Simulation summary

When C on Si's site next to interstitial Co in diamond cubic Si [Fd-3m] (in its lowest form at each charge) is calculated with r2SCAN meta-GGA (remark: the pair may not be bound), the lowest principal value of the elastic dipole (positive if it expands the crystal) (charge +1, Fermi level at the valence band top) is -13.3 eV, the middle principal value of the elastic dipole (positive if it expands the crystal) (charge +1, Fermi level at the valence band top) is -12.9 eV and the highest principal value of the elastic dipole (positive if it expands the crystal) (charge +1, Fermi level at the valence band top) is -11.5 eV.
When Y replacing Al neighboring interstitial O in alpha-aluminum(III) oxide (in its lowest form at each charge) is calculated with r2SCAN meta-GGA (remark: the supercell may bias an open shell's anisotropy; not checked against measurements), the lowest principal value of the elastic dipole (positive if it expands the crystal) (charge +1, Fermi level at the valence band top) is 29.5 eV, the middle principal value of the elastic dipole (positive if it expands the crystal) (charge +1, Fermi level at the valence band top) is 32.8 eV and the highest principal value of the elastic dipole (positive if it expands the crystal) (charge +1, Fermi level at the valence band top) is 43.5 eV.
When Al replacing Si neighboring Al replacing Si in β-trisilicon tetranitride (in its lowest form at each charge) is calculated with DD-r2SCAN (remark: the supercell may bias an open shell's anisotropy; not checked against measurements), the lowest principal value of the elastic dipole (positive if it expands the crystal) (charge -1, Fermi level at the valence band top) is 14.1 eV, the middle principal value of the elastic dipole (positive if it expands the crystal) (charge -1, Fermi level at the valence band top) is 15.5 eV and the highest principal value of the elastic dipole (positive if it expands the crystal) (charge -1, Fermi level at the valence band top) is 17.9 eV.
We ran DD-r2SCAN on F replacing O neighboring La replacing Hf in ordered Hf0.5Zr0.5O2 [Pc] (an ordered alloy, in its lowest form at each charge) (remark: the supercell may bias an open shell's anisotropy; not checked against measurements) and found that its lowest principal value of the elastic dipole (positive if it expands the crystal) (charge -1, Fermi level at the valence band top) is 16.4 eV, its middle principal value of the elastic dipole (positive if it expands the crystal) (charge -1, Fermi level at the valence band top) is 25.4 eV and its highest principal value of the elastic dipole (positive if it expands the crystal) (charge -1, Fermi level at the valence band top) is 29.7 eV.
We ran r2SCAN meta-GGA on C on O's site next to S on O's site in monoclinic HfO2 [P21/c] (in its lowest form at each charge) (remark: not checked against measurements) and found that its lowest principal value of the elastic dipole (positive if it expands the crystal) (charge -2, Fermi level at the valence band top) is 7.6 eV, its middle principal value of the elastic dipole (positive if it expands the crystal) (charge -2, Fermi level at the valence band top) is 19.3 eV and its highest principal value of the elastic dipole (positive if it expands the crystal) (charge -2, Fermi level at the valence band top) is 30.3 eV.
When Ge on Si's site next to interstitial H in alpha-quartz SiO2 [P3221] (in its lowest form at each charge) is calculated with r2SCAN meta-GGA (remark: not checked against measurements), the lowest principal value of the elastic dipole (positive if it expands the crystal) (charge -1, Fermi level at the valence band top) is 4.8 eV, the middle principal value of the elastic dipole (positive if it expands the crystal) (charge -1, Fermi level at the valence band top) is 7.4 eV and the highest principal value of the elastic dipole (positive if it expands the crystal) (charge -1, Fermi level at the valence band top) is 13.0 eV.
We ran DD-r2SCAN on Al replacing Mg neighboring a vacancy on the Mg sublattice in rock salt magnesium monoxide (in its lowest form at each charge) (remark: the supercell may bias an open shell's anisotropy; not checked against measurements) and found that its lowest principal value of the elastic dipole (positive if it expands the crystal) (charge 0) is -3.7 eV, its middle principal value of the elastic dipole (positive if it expands the crystal) (charge 0) is -3.3 eV and its highest principal value of the elastic dipole (positive if it expands the crystal) (charge 0) is -1.1 eV.
When Ga replacing Zr neighboring Ta replacing Zr in m-zirconium(IV) oxide (in its lowest form at each charge) is calculated with HSE06 hybrid DFT (remark: the supercell may bias an open shell's anisotropy; not checked against measurements), the lowest principal value of the elastic dipole (positive if it expands the crystal) (charge -1, Fermi level at the valence band top) is -17.0 eV, the middle principal value of the elastic dipole (positive if it expands the crystal) (charge -1, Fermi level at the valence band top) is -4.5 eV and the highest principal value of the elastic dipole (positive if it expands the crystal) (charge -1, Fermi level at the valence band top) is -1.6 eV.
We ran HSE06 hybrid DFT on N on C's site next to N on C's site in 4H-SiC [P63mc] (in its lowest form at each charge) (remark: the pair may not be bound; not checked against measurements) and found that its lowest principal value of the elastic dipole (positive if it expands the crystal) (charge +1, Fermi level at the valence band top) is -12.5 eV, its middle principal value of the elastic dipole (positive if it expands the crystal) (charge +1, Fermi level at the valence band top) is -7.2 eV and its highest principal value of the elastic dipole (positive if it expands the crystal) (charge +1, Fermi level at the valence band top) is -0.4 eV.
When Si replacing As neighboring a vacancy on the As sublattice in zinc blende gallium monoarsenide (in its lowest form at each charge) is calculated with HSE06 hybrid DFT (remark: the pair may not be bound), the lowest principal value of the elastic dipole (positive if it expands the crystal) (charge -2, Fermi level at the valence band top) is -17.6 eV, the middle principal value of the elastic dipole (positive if it expands the crystal) (charge -2, Fermi level at the valence band top) is -16.2 eV and the highest principal value of the elastic dipole (positive if it expands the crystal) (charge -2, Fermi level at the valence band top) is -1.7 eV.
We ran HSEsol on Os replacing Zn in wurtzite zinc monoxide (in its lowest form at each charge) (remark: not checked against measurements) and found that its lowest principal value of the elastic dipole (positive if it expands the crystal) (charge +2, Fermi level at the valence band top) is 7.5 eV, its middle principal value of the elastic dipole (positive if it expands the crystal) (charge +2, Fermi level at the valence band top) is 12.7 eV and its highest principal value of the elastic dipole (positive if it expands the crystal) (charge +2, Fermi level at the valence band top) is 12.7 eV.
When Ca replacing Ga neighboring F replacing N in wurtzite gallium mononitride (in its lowest form at each charge) is calculated with r2SCAN meta-GGA (remark: not checked against measurements), the lowest principal value of the elastic dipole (positive if it expands the crystal) (charge +1, Fermi level at the valence band top) is 12.0 eV, the middle principal value of the elastic dipole (positive if it expands the crystal) (charge +1, Fermi level at the valence band top) is 18.7 eV and the highest principal value of the elastic dipole (positive if it expands the crystal) (charge +1, Fermi level at the valence band top) is 19.9 eV.
When Mg replacing Ga neighboring Zn replacing Ga in monoclinic gallium sesquioxide (in its lowest form at each charge) is calculated with r2SCAN meta-GGA (remark: the spin is unsure; the supercell may bias an open shell's anisotropy; not checked against measurements), the lowest principal value of the elastic dipole (positive if it expands the crystal) (charge 0) is 2.5 eV, the middle principal value of the elastic dipole (positive if it expands the crystal) (charge 0) is 8.1 eV and the highest principal value of the elastic dipole (positive if it expands the crystal) (charge 0) is 11.0 eV.
When Li on Al's site next to Y on Al's site in wurtzite AlN [P63mc] (in its lowest form at each charge) is calculated with DD-r2SCAN (remark: not checked against measurements), the lowest principal value of the elastic dipole (positive if it expands the crystal) (charge -2, Fermi level at the valence band top) is 0.5 eV, the middle principal value of the elastic dipole (positive if it expands the crystal) (charge -2, Fermi level at the valence band top) is 34.2 eV and the highest principal value of the elastic dipole (positive if it expands the crystal) (charge -2, Fermi level at the valence band top) is 35.3 eV.
We ran DD-r2SCAN on Mg replacing Ga neighboring a vacancy on the Ga sublattice in zinc blende gallium monophosphide [F-43m] (in its lowest form at each charge) (remark: not checked against measurements) and found that its lowest principal value of the elastic dipole (positive if it expands the crystal) (charge -2, Fermi level at the valence band top) is -22.9 eV, its middle principal value of the elastic dipole (positive if it expands the crystal) (charge -2, Fermi level at the valence band top) is 0.2 eV and its highest principal value of the elastic dipole (positive if it expands the crystal) (charge -2, Fermi level at the valence band top) is 1.2 eV.
We ran HSE06 hybrid DFT on a substitutional N impurity neighboring a substitutional Sn impurity in diamond-cubic germanium [Fd-3m] (in its lowest form at each charge) and found that its lowest principal value of the elastic dipole (positive if it expands the crystal) (charge 0) is -6.1 eV, its middle principal value of the elastic dipole (positive if it expands the crystal) (charge 0) is -5.8 eV and its highest principal value of the elastic dipole (positive if it expands the crystal) (charge 0) is -5.8 eV.
We ran DD-r2SCAN on Sn replacing In neighboring a vacancy on the In sublattice in bixbyite diindium trioxide (in its lowest form at each charge) (remark: not checked against measurements) and found that its lowest principal value of the elastic dipole (positive if it expands the crystal) (charge -2, Fermi level at the valence band top) is 0.7 eV, its middle principal value of the elastic dipole (positive if it expands the crystal) (charge -2, Fermi level at the valence band top) is 2.9 eV and its highest principal value of the elastic dipole (positive if it expands the crystal) (charge -2, Fermi level at the valence band top) is 8.8 eV.
We ran r2SCAN meta-GGA on F in an interstitial position in wurtzite beryllium monoxide (in the lowest form on its migration path) (remark: a rival form or path lies close; not checked against measurements) and found that its lowest principal value of the elastic dipole (positive if it expands the crystal) (charge +1, Fermi level at the valence band top) is 10.7 eV, its middle principal value of the elastic dipole (positive if it expands the crystal) (charge +1, Fermi level at the valence band top) is 14.5 eV and its highest principal value of the elastic dipole (positive if it expands the crystal) (charge +1, Fermi level at the valence band top) is 28.1 eV.
We ran r2SCAN meta-GGA on N replacing O neighboring H in an interstitial position in α-quartz germanium(IV) oxide (in its lowest form at each charge) (remark: not checked against measurements) and found that its lowest principal value of the elastic dipole (positive if it expands the crystal) (charge 0) is -0.4 eV, its middle principal value of the elastic dipole (positive if it expands the crystal) (charge 0) is 0.7 eV and its highest principal value of the elastic dipole (positive if it expands the crystal) (charge 0) is 2.9 eV.
We ran r2SCAN meta-GGA on Cr replacing Ta neighboring a vacancy on the Ta sublattice in WC-type tantalum(III) nitride (in the lowest form on its migration path) (remark: a doubtful electronic state; not checked against measurements) and found that its lowest principal value of the elastic dipole (positive if it expands the crystal) is -31.2 eV, its middle principal value of the elastic dipole (positive if it expands the crystal) is -6.3 eV and its highest principal value of the elastic dipole (positive if it expands the crystal) is -4.2 eV.
We ran HSE06 hybrid DFT on C replacing P neighboring a vacancy on the P sublattice in ZB indium monophosphide (in its lowest form at each charge) and found that its lowest principal value of the elastic dipole (positive if it expands the crystal) (charge +2, Fermi level at the valence band top) is 0.4 eV, its middle principal value of the elastic dipole (positive if it expands the crystal) (charge +2, Fermi level at the valence band top) is 0.5 eV and its highest principal value of the elastic dipole (positive if it expands the crystal) (charge +2, Fermi level at the valence band top) is 3.1 eV.
We ran HSE06 hybrid DFT on F replacing O neighboring a vacancy on the O sublattice in A-lanthanum sesquioxide (in its lowest form at each charge) (remark: the supercell may bias an open shell's anisotropy; not checked against measurements) and found that its lowest principal value of the elastic dipole (positive if it expands the crystal) (charge -1, Fermi level at the valence band top) is 3.3 eV, its middle principal value of the elastic dipole (positive if it expands the crystal) (charge -1, Fermi level at the valence band top) is 6.4 eV and its highest principal value of the elastic dipole (positive if it expands the crystal) (charge -1, Fermi level at the valence band top) is 9.6 eV.